Simulation summary

HSE06 on r²SCAN+rVV10 geometries run on Ga-doped monoclinic ZrO2 (P21/c) with Ga on 6.25% of cation sites and charge-compensating vacancies on 1.56% of O sites, in-plane lattice fixed to the polar phase's (111) plane at +3% biaxial strain, most stable orientation of this phase, one Zr30Ga2O63 special quasirandom structure (remark: not checked against measurements) finished: computed VBM–CBM gap (counting any defect levels) = 5.29 eV
HSE06 ΔSCF on r²SCAN geometries run on a-InGaO (In:Ga = 1:5), Ga atom (with a share of the trapped electrons; neighbours O at 1.89, 1.90 and 1.93 Å; nearest metal Ga at 2.56 Å; 1.77 Å from the defect) at an O vacancy (charge 0; the missing O was bonded to 3 Ga; nearest metals Ga at 1.5 Å, Ga at 1.8 Å, Ga at 2.4 Å, Ga at 2.9 Å and In at 3.6 Å) (remark: not checked against measurements; a learned potential made the glass) finished: XPS chemical shift ΔEb of the Ga 2p level relative to its mean in the defect-free film = -0.69 eV
r²SCAN+rVV10 run on P42/nmc tetragonal HfO2 containing 6.25% aluminum and 3.12% molybdenum on the metal sites, 0 GPa, Hf29Al2MoO64 quasirandom supercell, single configuration (remark: this method missed its lab check; the tetragonal cell is distorted, and is tetragonal only on average) finished: relative energy (polar Pca2_1 phase = 0) = 17.8 meV per formula unit
DFT-r2SCAN run on AlAs (F-43m) with Te on 3.12% of the As sites (6.8×10²⁰ cm⁻³), periodic array of neutral dopants, at the undoped r2SCAN lattice, site symmetry -43m (remark: not checked against measurements) finished: average first-shell distance around tellurium = 2.688 Å, Te off-centering distance = 0.00 Å, mean undoped-host bond length at the substitution site = 2.459 Å
ωB97M-V/SMD//B3LYP-D4 run on first-order saddle point for OH⁻-induced cleavage of the In-N bond of In(NH2)2(NH3)-NHIn(NH2)2(NH3) (InN cluster), in water, 3 further explicit waters, etchant at 1 mol/L, hydrolysis; at this point: In-N breaks finished: In–N(leaving group) Wiberg bond index = 0.11, IAO partial charge of the central In = 1.41 e, intrinsic atomic orbital (IAO) charge of the departing nitrogen = -1.04 e
rev-vdW-DF2 run on TiN(111) with a full layer of O on the sites of the next N layer and H on one O in three, band of the Mo-Cl stretch of Cl bonded to Mo (mixed with the motion of the slab's own bonds; one mode per cell) at the reacting site after the step O-H* + MoO2Cl2 → O-MoO2Cl* + HCl, computational cell 0.9 nm² in area (remark: such values missed their lab check in r2SCAN+rVV10; an idealized termination; the product may have lower forms) finished: harmonic frequency = 427 cm⁻¹
DFT-r2SCAN run on a-InGaO (In:Ga = 2:1), O atom (bonded to 3 In; 3.14 Å from the defect) at an O vacancy (charge 0; the missing O was bonded to 2 In and 1 Ga; nearest metals In at 1.9 Å, In at 2.1 Å, Ga at 2.2 Å, In at 3.6 Å and In at 3.6 Å) (remark: not checked against measurements; a learned potential made the glass; it may ionize in a larger cell; with the core hole its sign may differ) finished: O 1s BE shift (initial state only) vs. mean O BE of the defect-free film = -0.28 eV, initial-state ΔBE(O 1s) vs. the same atom without the defect = 0.00 eV
r²SCAN+rVV10 run on amorphous TiSi2O6 network, one He atom, lowest-energy interstitial site of one cell, centre 3.04 Å from the nearest pristine host atom, shortest contact with the host He···O 3.03 Å, static configuration (remark: a learned potential made the glass) finished: harmonic vibrational frequency of the guest's highest mode with the glass atoms frozen = 120 cm⁻¹, 2nd highest guest harmonic frequency in the frozen-host approximation = 90 cm⁻¹
r²SCAN+rVV10 run on EtSH adsorbed on β-Si3N4(10-10) with 4.5 NH2 and 4.5 NH per nm², molecularly adsorbed at 0.76 per nm² finished: net Bader charge of the adsorbate = -0.01 e, shift in the local vacuum level above the surface upon adsorption = 0.13 eV
r²SCAN+rVV10 run on H-terminated Ge(110) (one H per top Ge atom) with 2.2 HCl per nm² adsorbed, removal of one surface atom as GeH3(g), periodic surface cell, 1.36 nm² in area (remark: not checked against measurements; a rebuilt layer, which a real surface needn't reach; an upper bound) finished: E_rem, lowest value among the sites found, any ligands sourced from the surface = 2.93 eV
CCSD(T)//ωB97X-D3(BJ) run on the gas-phase dissociation VHEt3 → VHEt2 + C2H5 (remark: not checked against measurements; some of this molecule's thresholds have a large triples correction) finished: bond strength (BDE, 0 K) = 1.96 eV
ωB97M-V/C-PCM//B3LYP-D4 run on oxidation of the In–As bond in the InAs cluster model In(OH)2(H2O)-AsH2 by H2O2 in aqueous solution, microsolvated by 4 additional H2O, c(etchant) = 1 mol/L, oxidation in multiple steps (remark: this method missed its lab check; includes the metal's uptake of water; the metal may hold too few waters) finished: G_rel of the reactant complex (RC) at 25 °C, with the infinitely separated reactants set to zero = -38.2 kJ mol⁻¹, relative Gibbs free energy of INT1 vs. separated reactants (bond intact, oxidant split, no new non-water group on the metal, 25 °C) = -233.2 kJ mol⁻¹, ΔG‡ of TS2 (2 H transfers) measured from the separated reactants at 25 °C = -216.5 kJ mol⁻¹, Gibbs energy of intermediate II relative to the separated reactants, post-oxidant-cleavage, bond intact, no new non-water group on the metal, 25 °C = -264.7 kJ mol⁻¹, free energy of the product complex with respect to the isolated reactants at 25 °C = -290.7 kJ mol⁻¹
r²SCAN+rVV10 run on polar orthorhombic (Pca21) Hf0.5Zr0.5O2 with Y on 6.25% of the cation sites and H on 3.12% of the anion sites, fully relaxed, one Hf15Zr15Y2O62H2 special quasirandom structure (SQS), single-domain, x_1 along the long axis and x_3 along P, with P referenced to fluorite finished: frozen-ion piezoelectric constant e33 = 0.60 C m⁻², ion-relaxation contribution to e33 = -2.04 C m⁻², clamped-ion elastic stiffness C33 = 426 GPa
binary-encounter-Bethe (BEB) theory on G0W0 levels//ωB97X-D3(BJ) run on gaseous PtS2, name: platinum disulfide (remark: not checked against measurements; spin-contaminated) finished: total EI cross section (10 eV) = 0.0479 Å², total EI cross section (12 eV) = 1.04 Å², total EI cross section (15 eV) = 3.21 Å², total EI cross section (20 eV) = 6.48 Å², total EI cross section (30 eV) = 10.6 Å², total EI cross section (50 eV) = 13.5 Å²
HSE06 on r²SCAN+rVV10 geometries run on layered hexagonal (held flat) GaN with Mg on 12.5% of the cation sites and Mo on 4.17% of the cation sites, stress-free, one quasi-random Ga40Mg6Mo2N48 cell (remark: this method missed its lab check) finished: computed VBM–CBM gap (counting any defect levels) = 1.76 eV
DFT-HSE06 run on O interstitial near the polar-face interfaces of SiO2 on 4H-SiC, model 3, 0.7 Å into the amorphous SiO2 from interface 1, the Si face, (0001), of 4H-SiC against SiO2, bonded to 1 C + 1 Si at charge +2, bonded to 2 Si at charge -2 (remark: one site in one model; a charge may be bound only by the small cell; this method missed its lab check) finished: a_iso (29Si, atom with the most spin, q = -1) = -222.2 MHz
DFT-HSE06 run on alpha-aluminum oxide (space group R-3c), Ga_Al–H_i, total spin moment of 1 μB in the -2 charge state and 0 μB in the -3 charge state, with a metastable structure in the -2 charge state (remark: it has rearranged away from the named sites; the pair isn't bound at some charges) finished: ΔQ in the one-dimensional configuration coordinate diagram (-2/-3) = 2.04 amu^½ Å, ΔR_max between charge states -2 and -3 = 0.25 Å
HSE06 on r²SCAN geometries run on amorphous In-Ga-Zn-O (In:Ga:Zn = 10:1:1), In atom (neighbours O at 2.05, 2.06, 2.13, 2.24 and 2.25 Å; nearest metal In at 3.10 Å; 3.58 Å from the defect) at an O vacancy (charge +2; the missing O was bonded to 2 In and 1 Ga; nearest metals Ga at 1.3 Å, In at 2.4 Å, In at 2.5 Å, Zn at 2.9 Å and In at 3.3 Å) (remark: such values missed their lab check, which had only other elements; a learned potential made the glass; includes a lasting rearrangement of the glass) finished: C_Q (e²qQ/h) of ¹¹⁵In = 299 MHz, asymmetry parameter η of the electric field gradient tensor = 0.32
PBEsol ΔSCF on r²SCAN+rVV10 geometries run on hydroxylated α-cristobalite SiO2(101) (single silanols, 4.9 OH/nm²), C atom (in C10H16, which has no bond to the surface; bonded to H and 3 C) of reacted Sr(C5Me5)2 (split into C10H15Sr (on O) and C10H16 (with H from the slab, with no bond to the surface)), at a coverage of 0.61/nm² (remark: its lab check passed, but had no case like this; other products may be lower) finished: BE(C 1s) relative to E_vac of the surface prior to adsorption (single-line experimental calibration) = 290.12 eV
DFT-r2SCAN run on hexagonal germania, Mg_Ge, total magnetic moment 1 μB for q = -1 and 0 μB for q = -2 (remark: from an extrapolated curve; such barriers missed their lab check, and real ones can be far lower) finished: classical barrier for hole capture at charge state -2 (configuration-coordinate diagram) = 1.47 eV
HSE06 ΔSCF on r²SCAN geometries run on 4H-SiC (space group P63mc), B on C's site next to S on C's site, 4H polytype, charge -1, on the C site with 4 Si at 1.88 to 1.90 Å and the C site with 4 Si at 1.89 Å, atom: Si with 2 C at 1.85 to 1.86 Å, 1 B at 1.87 Å and 1 S at 2.18 Å, 1.9 Å from the defect (remark: such values missed their lab check; the frozen core may make Si's shifts 10 to 20% too large) finished: ΔEB(Si 2p) relative to the same site in the perfect lattice = -0.56 eV, Si 2p XPS chemical shift vs. the mean of all silicon sites in the defect-free crystal = -0.54 eV
HSE06-D3(BJ)//r²SCAN+rVV10 run on fluorinated MgO(111), with 13.1 F per nm², reaction Mg* + F* + SiCl4(g) → MgCl* + SiFCl3(g) at a top Mg atom (originally bonded to 3 O and 3 F), periodic surface cell, 1.22 nm² in area (remark: not checked against measurements) finished: energy change on ligand uptake = 0.07 eV
RPBE ΔSCF on r²SCAN+rVV10 geometries run on bare θ-TaN(0001), ending in Ta, surface Ta atom (bonded to 3 N, and to O and Mo of the adsorbate; level with the adsorbate-free surface's top heavy atom; one of 2 alike) beside reacted MoO2Cl2 (split into ClMo (on Ta), 2 × O (on Ta) and Cl (on Ta)), at a coverage of 1.12/nm² (remark: its lab check passed, but had no case like this; the surface is metastable, as it has a lower form; other products may be lower) finished: Ta 4f7/2 core-level shift with respect to the substrate line = -0.71 eV
DFT-r2SCAN run on interstitial H in non-crystalline In-Si oxide of metal ratio In:Si = 5:1, -1 charge, hydroxyl H on an O linked to In at 2.10, 2.11 Å, next O at 2.57 Å from H (remark: a learned potential made the glass; this method's wavenumbers just missed their lab check) finished: ω(O-H), harmonic stretch = 3296 cm⁻¹, interatomic distance of the O–H bond = 0.982 Å, H Bader charge = 0.51 e
harmonic transition-state theory on RPBE//rev-vdW-DF2 run on the reaction N2H4* → NH2NH* + H* on Ru(0001) precovered with 1.9 (MeCp) per nm², 1.59 nm² cell (remark: any barrier to entering the layer is left out) finished: common logarithm of the reaction probability per surface collision from the gas phase at 300 °C, layer blocking not included = -7.2
PBEsol on r²SCAN geometries run on Ti2AlC (space group P63/mmc), Cd migration by the vacancy mechanism, on Al's site, paired with a vacancy of Al (remark: not checked against measurements; activation energies built on it missed their lab check) finished: activation energy for migration within the (001) plane = 0.84 eV, highest transition-state energy among the impurity hops, referenced to the ground-state impurity–vacancy complex = 0.57 eV
DFT-PBEsol run on pristine GaN(10-10), band of the C-H stretch of CH3 bonded to N (one mode per cell) at the reacting site after the step Hf(NMe2)4 → Hf(NMe2)3* + NMe2*, computational cell 1.0 nm² in area (remark: the product may have lower forms) finished: average bond length for the stretching mode = 1.103 Å
r²SCAN+rVV10//rev-vdW-DF2 run on Langmuir–Hinshelwood step NbCl5* + Si* → NbCl4* + SiCl* on Si-precovered (13.7 Si per nm²), Si-terminated NbSi2(10-12), slab area 1.53 × 10⁻¹⁴ cm² per cell (remark: the same calculation in rev-vdW-DF2 missed its lab check on clean surfaces' barriers; a ligand has nearly left the adsorbed molecule; the surface itself rearranges; the layer has a lower arrangement that the search missed) finished: barrier height from the separately adsorbed reactants = 0.96 eV
B3LYP-D4/C-PCM with no outer waters run on [Ca(NO3)(OH)(H2O)5] (solvent: water), distorted pentagonal bipyramidal, singlet, ligand bound by 1 O; ligand, in any protonation state: nitrate finished: Ca–O(ligand) bond length = 2.499 Å, Ca–OH bond length = 2.292 Å, shortest Ca–OH2 bond length = 2.399 Å, longest Ca–O(H2O) bond = 2.590 Å
DFT-HSE06 run on GaN/SiO2 heterostructure formed on the polar surfaces of GaN, added Si atom (bonded to 3 N at 1.76 to 1.80 Å; 0.9 Å into the GaN from the interface at the Ga face (0001) of GaN) at a Ga dangling bond (backed by three N) with Si in place of the Ga (charge +1; spin moment 1 μB; 0.9 Å into the GaN from the interface at the Ga face (0001) of GaN) in a stack (remark: one small model of the interface) finished: q_Si (IAO, ground state) = 1.13 e
HISS run on Al-vacancy defect near the interface between Al2O3 and Al0.25Ga0.75N(0001), 4.1 Å inside Al0.25Ga0.75N from its N-polar (000-1) interface with Al2O3 (interface 2), bonded to 4 N (remark: one site in one model; a metastable level in HSE06; a broken-symmetry spin state; the same calculation in HSE06 missed its lab check) finished: +1/0 CTL relative to the Al0.25Ga0.75N VBM = 1.46 eV
RPBE//rev-vdW-DF2 run on the reaction Hf(CpH)(NH2)CpCl* → Hf(CpH)(NH2)(Cp)* + Cl* on Hf/N-terminated HfN(100) (remark: this method puts whole depositions too far uphill) finished: reaction energy for separately adsorbed reactants and products = -0.26 eV